Computed values

We ran r2SCAN+U on Sr3FeGe2O9 (P-3m1) (remark: metallic, and in good metals electrons carry most of the heat) and found that its bulk modulus divided by modulus of rigidity is 1.55, its compressional wave velocity is 6.88 km/s, its transverse acoustic velocity is 4.05 km/s, its average sound speed v_avg is 4.49 km/s, its θ_Debye is 597 K and its theoretical minimum κL is 1.7 W/(m K).

We ran r2SCAN on intermetallic NbRhPt2 (P4/mmm) and found that its ρ × λ (worst axis) is 29.5 ×10⁻¹⁶ Ω m².

We ran r2SCAN on intermetallic Mg8Cu2Au (C2/m) and found that its principal EFG component Vzz at the Cu site is -1.05 ×10²¹ V/m², its copper electric field gradient (EFG) asymmetry parameter is 0.87, its absolute value of eQV_zz/h at the copper nucleus is 5.60 MHz and its highest ν_NQR(Cu) is 3.13 MHz.

We ran r2SCAN with spin–orbit coupling on half-Heusler LiCdAs and found that its Eg (r2SCAN+SOC) is 0.35 eV.

When C10H14N3NaO5S (P-1) is calculated with r2SCAN+rVV10, the E_form is -0.45 eV atom⁻¹.

We ran r2SCAN on intermetallic Mg4Pd5Cu (P4/mmm) and found that its CIE L* is 83, its a* (CIELAB colour) is 3, its CIE b* is 7 and its colour coordinate C* (CIELAB) is 7.

We ran r2SCAN on Pd5GaP (palladium gallium phosphide) (P4/mmm) and found that its R at λ = 450 nm is 61 %, its R at λ = 550 nm is 66 %, its R at λ = 633 nm is 62 % and its R at λ = 650 nm is 62 %.

We ran HSE06 on 10H-SiC (P3m1) and found that its theoretical smallest direct gap is 4.12 eV and its theoretical SOC-corrected band gap is 2.90 eV. When SiC (3C) is measured, the band gap is 2.3 eV (indirect; same value listed for 0 K and room temperature). When SiC (3C, F-43m) is measured, the smallest direct gap is 6.0 eV (298 K).

We ran r2SCAN+rVV10 on Rb3TlCe3Se8 (rubidium thallium cerium selenide) (R-3m) and found that its electronic density of states at the Fermi level N(EF) is 1.10 per eV per atom.

When C24H32N8O6S2 (P-1) is calculated with r2SCAN+rVV10, the DOS effective mass md* of the conduction band is 10 m_0, the effective density of states at the conduction band edge at 300 K is 8.3e+20 per cm³, the ΔE to next CB is 0.03 eV, the hole effective mass is 11 m_0, the density-of-states mass md* for holes is 8.6 m_0 and the 300 K effective density of valence-band states NV is 6.3e+20 per cm³.

When RbCoC4O4 (C2/c) is calculated with r2SCAN shifted to the HSE06 gap, the refractive index (589 nm, 11° from c) is 1.76, the n(589 nm) at 24° from the a axis is 1.78 and the b-axis refractive index at 589 nm is 1.83.

We ran r2SCAN on Sr3Au2Ge2 (strontium gold germanide) (C2/m) and found that its R at λ = 450 nm is 48 %, its R at λ = 550 nm is 46 %, its R at λ = 633 nm is 39 % and its R at λ = 650 nm is 38 %.

We ran r2SCAN+U on PbCoHBP2O9 (P-1) and found that its principal EFG component Vzz at the Pb site is -7.83 ×10²¹ V/m², its lead electric field gradient (EFG) asymmetry parameter is 0.90, its principal EFG component Vzz at the Co site is 9.20 ×10²¹ V/m², its cobalt electric field gradient (EFG) asymmetry parameter is 0.31, its absolute value of eQV_zz/h at the cobalt nucleus is 93.4 MHz and its highest ν_NQR(Co) is 19.8 MHz.

When intermetallic Co7Ir (Fm-3m) is calculated with r2SCAN, the absorption cross section per unit volume of a small sphere in water from 400 to 700 nm is 13 μm²/μm³ and the absorption cross section per unit volume of a small sphere in water from 700 to 1350 nm is 3.6 μm²/μm³.

When GaSiAsS (P3m1) is calculated with r2SCAN+rVV10, the number of 4p electrons per arsenic atom in filled states is 3.5, the occupied As 4p band centre relative to the VBM is -3.24 eV, the number of 3p electrons per sulfur atom in filled states is 4.5 and the occupied S 3p band centre relative to the VBM is -4.04 eV.

We ran r2SCAN+U+rVV10 on UTiBr6 (uranium titanium bromide) (C2/m) and found that its E_form is -1.53 eV atom⁻¹.

When C8H3BrS3 (P21/c) is calculated with r2SCAN+rVV10, the theoretical smallest direct gap is 3.00 eV.

We ran r2SCAN on intermetallic ScNbSn (P4/nmm) and found that its E_form is -0.49 eV atom⁻¹.

When Fr2MgF4 (I4/mmm) is calculated with HSE06, the theoretical energy band gap is 7.51 eV.

When YPd5Ga2 (I4/mmm) is calculated with r2SCAN, the shear modulus is 58.2 GPa, the tensile modulus is 154 GPa, the Poisson's ratio (μ) is 0.32, the calculated density is 9.96 g/cm3, the K is 146 GPa and the universal anisotropy index A^U is 0.25.

We ran r2SCAN on intermetallic Ba7Pd2Ag2 (Imm2) and found that its net magnetization is 0.07 μB per atom.

When Sc6In2BO (Fm-3m) is calculated with r2SCAN, the 11 component of the elastic stiffness tensor in Voigt notation is 194 GPa, the 12 component of the elastic stiffness tensor in Voigt notation is 44.8 GPa and the 44 component of the elastic stiffness tensor in Voigt notation is 75.5 GPa.

We ran r2SCAN+rVV10 on Ba4SnAs4 (barium tin arsenide) (P42/nmc) and found that its theoretical energy band gap is 0.49 eV.

When intermetallic Mn2Ga3 (P-3m1) is calculated with r2SCAN, the 11 component of the elastic stiffness tensor in Voigt notation is 147 GPa, the 12 component of the elastic stiffness tensor in Voigt notation is 38.7 GPa, the 13 component of the elastic stiffness tensor in Voigt notation is 29.1 GPa, the 33 component of the elastic stiffness tensor in Voigt notation is 232 GPa, the 44 component of the elastic stiffness tensor in Voigt notation is 39.3 GPa and the 14 component of the elastic stiffness tensor in Voigt notation is -13.7 GPa.

When Rb3KCr2Cl9 (P-3m1) is calculated with r2SCAN+U+rVV10, the closest Cr–Cl contact distance is 2.35 Å, the closest K–Cl contact distance is 2.91 Å and the closest Rb–Cl contact distance is 3.50 Å.

We ran r2SCAN on Fe3Sn2S2 (iron tin sulfide) (R-3m) and found that its electronic density of states at the Fermi level N(EF) is 0.45 per eV per atom.

When Ni2Co(PO4)2 (P21) is calculated with r2SCAN+U, the E_form is -2.01 eV atom⁻¹.

When La12Co5Sn (Immm) is calculated with r2SCAN, the number of 5s electrons per tin atom in filled states is 1.4, the centroid of the occupied Sn 5s PDOS (EF = 0) is -7.24 eV, the number of 5p electrons per tin atom in filled states is 3.0 and the centroid of the occupied Sn 5p PDOS (EF = 0) is -1.89 eV.

When Na5TlF8 (sodium thallium fluoride) (I-4) is calculated with r2SCAN with spin–orbit coupling, the Eg (r2SCAN+SOC) is 3.89 eV.

We ran r2SCAN+rVV10 on Tl3PbPu2Te6 (thallium lead plutonium telluride) (C2/m) and found that its magnitude of the Pu spin magnetic moment with spin-orbit coupling is 4.57 μB.

When AgMn5Cl12 (C2/m) is calculated with r2SCAN+U+rVV10, the volume is 22.9 Å³/atom.

We ran r2SCAN on K3Sr2BiO6 (potassium strontium bismuth oxide) (C2/m) and found that its absolute value of eQV_zz/h at the bismuth nucleus is 41.1 MHz and its highest ν_NQR(Bi) is 6.79 MHz.